Simulation summary

crystal	case	method	remark	result
amorphous ternary oxide containing gallium and zinc in a mole ratio of 1 to 2	Zn atom (bonded to 4 O; 3.95 Å from the defect) at an O vacancy with one H 3.9 Å away (charge -1; as H on metal; the missing O was bonded to 1 Ga and 3 Zn; the metals nearest to the vacant site are Zn at 1.5 Å, Zn at 1.6 Å, Zn at 1.8 Å, Zn at 2.0 Å and Zn at 3.3 Å)	HSE06 on r²SCAN geometries	such values missed their lab check; a learned potential made the glass; metals trap two of the electrons, and in HSE06 such forms are almost never as stable as charge +1	⁶⁷Zn quadrupolar coupling constant C_Q 23.6 MHz
amorphous ternary oxide containing indium and zinc in a mole ratio of 1 to 2	Zn atom (bonded to 4 O at 1.91 to 1.95 Å), melt-quench model no. 5, without defects	LAK on r²SCAN geometries	such values missed their lab check; a learned potential made the glass	⁶⁷Zn quadrupolar coupling constant C_Q 12.4 MHz
amorphous ternary oxide containing indium and zinc in a mole ratio of 1 to 3	Zn atom (bonded to 4 O; 3.90 Å from the defect) (the lower in coupling of 2 such) at an O vacancy with one H 3.5 Å away (charge -1; as H on metal; the missing O was bonded to 1 In and 3 Zn; the metals nearest to the vacant site are Zn at 1.5 Å, Zn at 2.0 Å, Zn at 2.1 Å, In at 2.1 Å and In at 3.5 Å)	HSE06 on r²SCAN geometries	such values missed their lab check; a learned potential made the glass; it may ionize in a larger cell; metals trap two of the electrons, and in HSE06 such forms are almost never as stable as charge +1; the sign means little, as η is near 1	⁶⁷Zn quadrupolar coupling constant C_Q -19.7 MHz
amorphous oxide with a metal composition of In:Ga:Zn = 1:3:6	Zn atom (bonded to 4 O at 1.92 to 2.10 Å), melt-quench model no. 8, without defects	r²SCAN with semicore states	such values missed their lab check; a learned potential made the glass	⁶⁷Zn quadrupolar coupling constant C_Q 21.7 MHz
amorphous oxide with a metal composition of In:Ga:Zn = 2:1:3	Zn atom (bonded to 5 O; 3.26 Å from the defect) at an O vacancy (charge 0; the missing O was bonded to 2 In and 1 Zn; nearest metals Zn at 1.3 Å, In at 2.1 Å, In at 2.2 Å, Ga at 2.9 Å and Ga at 3.0 Å)	r2SCAN meta-GGA	such values missed their lab check; a learned potential made the glass	⁶⁷Zn quadrupolar coupling constant C_Q 28.4 MHz; asymmetry parameter of the nuclear quadrupole interaction 0.52
amorphous oxide with a metal composition of In:Ga:Zn = 3:1:1	Zn atom (bonded to 4 O; 3.51 Å from the defect) at an O vacancy with one H 3.4 Å away (charge -1; as H on metal; the missing O was bonded to 2 In, 1 Ga and 1 Zn; the metals nearest to the vacant site are In at 1.9 Å, In at 1.9 Å, In at 2.5 Å, Zn at 2.5 Å and Ga at 3.3 Å)	HSE06 on r²SCAN geometries	such values missed their lab check; a learned potential made the glass; metals trap two of the electrons, and in HSE06 such forms are almost never as stable as charge +1	⁶⁷Zn quadrupolar coupling constant C_Q 7.8 MHz
amorphous In-Ga-Zn oxide (In:Ga:Zn = 1:1:4)	Zn atom (bonded to 5 O; 3.47 Å from the defect) at interstitial H (charge -1; as a hydroxyl; nearest metals Zn at 2.5 Å, In at 2.6 Å, Zn at 2.9 Å, In at 2.9 Å and Zn at 3.4 Å)	r2SCAN meta-GGA	such values missed their lab check; a learned potential made the glass; metals trap two of the electrons, and in HSE06 such forms are almost never as stable as charge +1; includes a lasting rearrangement of the glass	⁶⁷Zn quadrupolar coupling constant C_Q -17.5 MHz; asymmetry parameter of the nuclear quadrupole interaction 0.65
amorphous oxide with a metal composition of In:Ga:Zn = 1:2:1	Zn atom (bonded to 3 O and 1 H; to 4 O without the defect; 1.78 Å from the defect) at an O vacancy holding one H (charge +1; as H on metal; the missing O was bonded to 1 In, 1 Ga and 1 Zn; nearest metals Zn at 2.0 Å, Ga at 2.0 Å, In at 2.9 Å, Ga at 3.1 Å and Ga at 3.2 Å)	HSE06 on r²SCAN geometries	such values missed their lab check; a learned potential made the glass	⁶⁷Zn quadrupolar coupling constant C_Q 16.8 MHz
amorphous oxide with a metal composition of In:Ga:Zn = 1:4:1	Zn atom (bonded to 4 O; 3.14 Å from the defect) at an O vacancy (charge 0; the missing O was bonded to 3 Ga; nearest metals Ga at 1.2 Å, Ga at 1.7 Å, Ga at 3.0 Å, Zn at 3.1 Å and Ga at 3.5 Å)	HSE06 on r²SCAN geometries	such values missed their lab check; a learned potential made the glass	⁶⁷Zn quadrupolar coupling constant C_Q -34.5 MHz
amorphous oxide with a metal composition of In:Ga:Zn = 5:1:6	Zn atom (bonded to 4 O; 2.65 Å from the defect) at an O vacancy with one H 2.1 Å away (charge -1; as H on metal; the missing O was bonded to 2 In and 2 Zn; the metals nearest to the vacant site are In at 1.4 Å, Zn at 2.2 Å, Zn at 2.6 Å, Zn at 2.7 Å and In at 2.7 Å)	r2SCAN meta-GGA	such values missed their lab check; a learned potential made the glass; the structure isn't a minimum in HSE06; it may ionize in a larger cell; metals trap two of the electrons, and in HSE06 such forms are almost never as stable as charge +1	⁶⁷Zn quadrupolar coupling constant C_Q 20.8 MHz; asymmetry parameter of the nuclear quadrupole interaction 0.48
amorphous ternary oxide containing gallium and zinc in a mole ratio of 1 to 1	Zn atom (with a share of the trapped electrons; neighbours O at 1.85 and 2.33 Å; nearest metal Ga at 2.40 Å; 2.17 Å from the defect) at an O vacancy holding one H (charge -1; as H on metal; the missing O was bonded to 2 Ga and 1 Zn; nearest metals Ga at 1.7 Å, Ga at 2.0 Å, Zn at 2.2 Å, Ga at 3.6 Å and Ga at 3.6 Å)	LAK on r²SCAN geometries	such values missed their lab check; a learned potential made the glass; metals trap two of the electrons	⁶⁷Zn quadrupolar coupling constant C_Q -54.0 MHz; asymmetry parameter of the nuclear quadrupole interaction 0.42
a-InGaZnO4 at a low density of 4.75 g/cm³	Zn atom (bonded to 5 O; to 4 O without the defect; 3.53 Å from the defect) at an O vacancy with one H 4.1 Å away (charge +1; as H on metal; the missing O was bonded to 2 Ga and 1 Zn; the metals nearest to the vacant site are Zn at 2.0 Å, Ga at 2.5 Å, Ga at 3.3 Å, In at 3.6 Å and In at 3.7 Å)	HSE06 on r²SCAN geometries	such values missed their lab check; a learned potential made the glass; includes a lasting rearrangement of the glass	⁶⁷Zn quadrupolar coupling constant C_Q 18.6 MHz
amorphous oxide with a metal composition of In:Ga:Zn = 2:3:1	Zn atom (neighbours O at 1.88, 1.94, 1.97 and 2.07 Å; nearest metal Zn at 2.65 Å; 2.69 Å from the defect) at interstitial H (charge +1; as a hydroxyl; nearest metals Zn at 2.5 Å, In at 2.7 Å, Zn at 2.7 Å, In at 2.8 Å and Ga at 3.1 Å)	HSE06 on r²SCAN geometries	such values missed their lab check; a learned potential made the glass; includes a lasting rearrangement of the glass	⁶⁷Zn quadrupolar coupling constant C_Q 17.7 MHz; asymmetry parameter of the nuclear quadrupole interaction 0.17
amorphous Ga-Zn oxide (Ga:Zn = 2:1)	Zn atom (bonded to 4 O at 1.93 to 1.99 Å), defect-free, quenched sample 8	LAK on r²SCAN geometries	such values missed their lab check; a learned potential made the glass; the sign means little, as η is near 1	⁶⁷Zn quadrupolar coupling constant C_Q -11.2 MHz
amorphous In-Ga-Zn oxide (In:Ga:Zn = 3:2:1)	Zn atom (bonded to 4 O at 1.88 to 2.19 Å), defect-free, quenched sample 7	LAK on r²SCAN geometries	such values missed their lab check; a learned potential made the glass	⁶⁷Zn quadrupolar coupling constant C_Q 32.7 MHz
amorphous In-Zn oxide (In:Zn = 1:5)	Zn atom (bonded to 4 O at 1.90 to 2.07 Å), defect-free, quenched sample 5	r²SCAN with semicore states	such values missed their lab check; a learned potential made the glass	⁶⁷Zn quadrupolar coupling constant C_Q 25.0 MHz
amorphous In-Ga-Zn oxide (In:Ga:Zn = 2:1:2)	Zn atom (bonded to 5 O at 2.01 to 2.16 Å), defect-free, quenched sample 5	r²SCAN with semicore states	such values missed their lab check; a learned potential made the glass	⁶⁷Zn quadrupolar coupling constant C_Q 17.5 MHz
amorphous ternary oxide containing gallium and zinc in a mole ratio of 1 to 5	Zn atom (bonded to 4 O; to 5 O without the defect; 2.36 Å from the defect) at an O vacancy (charge 0; the missing O was bonded to 4 Zn; nearest metals Zn at 1.5 Å, Zn at 1.7 Å, Zn at 2.4 Å, Zn at 2.9 Å and Zn at 3.0 Å)	r2SCAN meta-GGA	such values missed their lab check; a learned potential made the glass; includes a lasting rearrangement of the glass	⁶⁷Zn quadrupolar coupling constant C_Q -22.9 MHz; asymmetry parameter of the nuclear quadrupole interaction 0.53
amorphous In-Ga-Zn oxide (In:Ga:Zn = 1:3:2)	Zn atom (bonded to 4 O; 3.79 Å from the defect) at an O vacancy (charge 0; the missing O was bonded to 2 Ga and 1 Zn; nearest metals Ga at 1.7 Å, Ga at 1.7 Å, Zn at 2.8 Å, Ga at 3.2 Å and Ga at 3.3 Å)	r2SCAN meta-GGA	such values missed their lab check; a learned potential made the glass	⁶⁷Zn quadrupolar coupling constant C_Q -35.7 MHz; asymmetry parameter of the nuclear quadrupole interaction 0.09
amorphous oxide with a metal composition of In:Ga:Zn = 1:1:2	Zn atom (bonded to 4 O at 1.83 to 2.34 Å), melt-quench model no. 7, without defects	r²SCAN with semicore states	such values missed their lab check; a learned potential made the glass	⁶⁷Zn quadrupolar coupling constant C_Q 42.9 MHz
amorphous ternary oxide containing indium and zinc in a mole ratio of 5 to 1	Zn atom (bonded to 5 O at 1.93 to 2.14 Å), melt-quench model no. 4, without defects	LAK on r²SCAN geometries	such values missed their lab check; a learned potential made the glass	⁶⁷Zn quadrupolar coupling constant C_Q -13.2 MHz
amorphous ternary oxide containing indium and zinc in a mole ratio of 1 to 1	Zn atom (bonded to 4 O; 3.28 Å from the defect) at an O vacancy holding one H (charge +1; as H on metal; the missing O was bonded to 1 In and 3 Zn; nearest metals In at 1.8 Å, Zn at 2.1 Å, Zn at 2.3 Å, Zn at 3.1 Å and Zn at 3.3 Å)	LAK on r²SCAN geometries	such values missed their lab check; a learned potential made the glass; includes a lasting rearrangement of the glass	⁶⁷Zn quadrupolar coupling constant C_Q 17.8 MHz
amorphous In-Ga-Zn oxide (In:Ga:Zn = 3:1:2)	Zn atom (bonded to 4 O; 2.74 Å from the defect) at interstitial H (charge +1; as a hydroxyl; nearest metals Zn at 2.4 Å, In at 2.5 Å, Zn at 2.7 Å, In at 2.8 Å and Ga at 2.8 Å)	LAK on r²SCAN geometries	such values missed their lab check; a learned potential made the glass	⁶⁷Zn quadrupolar coupling constant C_Q 33.4 MHz
amorphous In-Ga-Zn oxide (In:Ga:Zn = 4:2:3)	Zn atom (bonded to 5 O; 2.59 Å from the defect) at an O vacancy with one H 3.5 Å away (charge -1; as H on metal; the missing O was bonded to 3 In and 1 Zn; the metals nearest to the vacant site are In at 1.9 Å, In at 2.2 Å, In at 2.2 Å, In at 2.4 Å and Zn at 2.9 Å)	HSE06 on r²SCAN geometries	such values missed their lab check; a learned potential made the glass; it may ionize in a larger cell; metals trap two of the electrons, and in HSE06 such forms are almost never as stable as charge +1	⁶⁷Zn quadrupolar coupling constant C_Q 14.2 MHz
amorphous ternary oxide containing indium and zinc in a mole ratio of 2 to 1	Zn atom (bonded to 4 O; 2.82 Å from the defect) at interstitial H (charge +1; as a hydroxyl; nearest metals In at 2.6 Å, In at 2.6 Å, In at 2.6 Å, In at 2.7 Å and Zn at 2.8 Å)	LAK on r²SCAN geometries	such values missed their lab check; a learned potential made the glass; includes a lasting rearrangement of the glass	⁶⁷Zn quadrupolar coupling constant C_Q -11.7 MHz
amorphous ternary oxide containing gallium and zinc in a mole ratio of 5 to 1	Zn atom (bonded to 5 O at 1.95 to 2.27 Å), melt-quench model no. 6, without defects	LAK on r²SCAN geometries	such values missed their lab check; a learned potential made the glass	⁶⁷Zn quadrupolar coupling constant C_Q 32.3 MHz